Computed values

We ran WC on the (001) surface plane of tetragonal hafnium vanadium germanide (HfVGe) in P4/nmm (21.6 Å thick film) and found that its N(E) within ~0.2 eV of EF is 0.768 states/eV per atom. When monoclinic Ca4Bi4O8IBrCl2 in Cm is calculated with PBEsol (remark: doubtful), the reciprocal of the direction-averaged inverse hole effective mass is 1.880 m_e. When orthorhombic barium magnesium oxide (BaMgO2) in Pnma is calculated with HISS, the calculated energy band gap is 5.48 eV. We ran PBEsol on tetragonal HfTi2C2N(110) in I4mm (6.6 Å thick film) and found that its N(E) within ~0.2 eV of EF is 0.276 states/eV per atom. When tetragonal Ta-Pd compound Ta2Pd in P4/nmm is calculated with rVV10 (remark: without LO-TO splitting), the ω_max(Γ) is 185 cm^-1. When ScIn3AlN5 in Imm2 is calculated with PBEsol, the S-wave velocity of the polycrystalline material is 3.091 km s⁻¹ and the θD^el is 428.1 K. When monoclinic Co-Ni-Cu compound Co3NiCu6 in C2 is calculated with r2SCAN, the N(E) within ~0.4 eV of EF is 0.634 states/eV per atom, the spin polarization P close to the Fermi level is -54.86 %, the maximum site-projected spin moment is 1.950 Bohr magnetons and the mixing energy relative to Co2Cu3 and Ni2Cu3 in the Immm structure is -4.965 meV per atom. When the (100) surface of BaCuCrAs2 in I-4m2 (8.1 Å film) is calculated with HISS, the electron work function is 3.89 eV. When CsCl-type LaTl in Pm-3m is calculated with HSE06, the calculated energy band gap is 0.00 eV. We ran r2SCAN on a (010) film of Mg-Zr-Ni compound MgZrNi2 (~10 Å thick, indexed on the ordered crystal's axes, outermost Mg replaced by In) and found that its electron work function is 4.08 eV. We ran optPBE-vdW on monoclinic Ce2AuP2O(110) in C2/m (3.9 Å thick film) (remark: doubtful: it includes the strain energy of another functional's geometry) and found that its γ_surf is 1.02 J/m². We ran r2SCAN on Y8Si5As in I-4 and found that its N(E) within ~0.4 eV of EF is 0.580 states/eV per atom. We ran PBEsol on substitutional Ni (Ni_W) (12-fold site) in β-tungsten (1 of 32 replaced) and found that its substitution energy is 0.40 eV. We ran HSEsol on B substituting for C in CaC6 in P63/mmc (2.08% B) and found that its N(E) within ~0.4 eV of EF is 0.163 states/eV per atom. We ran r2SCAN+rVV10 on the (10-10) surface plane of hexagonal calcium iridium aluminum silicide (Ca3IrAl3Si2) in P-62m (17.8 Å thick film) and found that its γ_surf is 1.25 J/m². We ran HSE06 on a neutral Y monovacancy (V_Y) in rhombohedral yttrium scandium gallium nitride (Y2Sc2GaN5) in R-3m (30-atom host supercell, chemical potentials taken from the elemental phases) (remark: doubtful: it includes the strain energy of another functional's geometry) and found that its E_form is 10.02 eV. We ran PBEsol on neutral Ti on the Sb site (Ti_Sb) (next to 2 Pd and 8 Ti) in monoclinic titanium palladium antimonide (Ti10PdSb5) in C2 (32-atom host supercell, chemical potentials taken from the elemental phases) and found that its E_form is 1.58 eV. When monoclinic Pb3CdSSe3(010) in Cm (4.2 Å thick film) is calculated with HLE16, the ionisation energy is 6.00 eV. We ran BLYP on the (11-20) surface of CrTi2ZrN4 in R3m (6.1 Å film) and found that its electron work function is 2.70 eV. When a Cu atom occupying a Fe lattice site (Cu_Fe) (site 2 of 5) in orthorhombic iron cobalt boride (Fe7CoB4) in Amm2 (1 of 21 replaced) is calculated with r2SCAN, the unit-cell parameter a is 7.188 Å, the b-axis length is 4.211 Å, the cell length c is 7.186 Å, the ⟨d⟩ from the doped site to its 15 NNs is 2.508 Å and the per-atom volume change ΔV/V0 is -0.095 %. When Pd6InSb in P-6m2 is calculated with r2SCAN, the unit-cell parameter a is 5.677 Å and the cell length c is 4.601 Å. When monoclinic niobium chromium telluride (NbCrTe5) in P2_1/m is calculated with MS-B86bl, the N(E) within ~0.4 eV of EF is 0.271 states/eV per atom, the spin polarization P close to the Fermi level is 20.86 % and the maximum site-projected spin moment is 3.032 Bohr magnetons. When tetragonal calcium cobalt nitride (CaCo2N2) in I4/mcm is calculated with HSEsol, the cell volume per atom is 13.2 Å³/atom. We ran PBEsol on a neutral H interstitial defect (H_i) in orthorhombic HfSnSi2O8 in Cmmm (48-atom host supercell, chemical potentials taken from the elemental phases) and found that its E_form is 1.74 eV. When a Pt atom occupying a Si lattice site (Pt_Si) in gamma-pentaniobium trisilicide (1 of 12 replaced) is calculated with HSE06 (remark: doubtful: it includes the strain energy of another functional's geometry), the substitution energy is 0.61 eV. When Nb substituting for Hf in Hf2Cr3Si in P63/mmc (1 in 12) is calculated with PBEsol, the substitution energy is -0.02 eV. When Ge substituting for Al in Sr3TaAl2O9 in P-3m1 (1 in 6) is calculated with r2SCAN, the unit-cell parameter a is 5.459 Å, the cell length c is 6.716 Å, the ⟨d⟩ from the doped site to its 6 NNs is 1.896 Å and the per-atom volume change ΔV/V0 is 0.062 %. We ran EAM (force field) on tetragonal Ag-Cu compound Ag9Cu in P4/m and found that its cell volume per atom is 16.6 Å³/atom. We ran HSE06 on a (001) film of Mg-Rh-Zn compound MgRhZn (~14 Å thick, indexed on the ordered crystal's axes, outermost Mg replaced by Cd) and found that its electron work function is 4.11 eV. We ran r2SCAN on tetragonal Ba-Mg-La compound BaMg3La2 in P4/mmm and found that its N(E) within ~0.2 eV of EF is 0.917 states/eV per atom. When a vanadium atom occupying a Sn lattice site in A15 niobium stannide in Pm-3n (1 of 8 replaced) is calculated with HSE06, the N(E) within ~0.4 eV of EF is 0.837 states/eV per atom. We ran r2SCAN+rVV10 on monoclinic RhAsP(001) in P2_1/c (8.2 Å thick film) (remark: doubtful: it includes the strain energy of another functional's geometry) and found that its γ_surf is 1.49 J/m².